Calculated properties

At the r²SCAN+rVV10 level, a single Cl2 molecule on freestanding graphene with a pore formed by removing one six-carbon ring and substituting N for the 6 edge atoms (at the vdW adsorption minimum) shows a largest sheet-atom displacement of 0.04 Å and a net spin magnetic moment μs of 0.00 Bohr magnetons.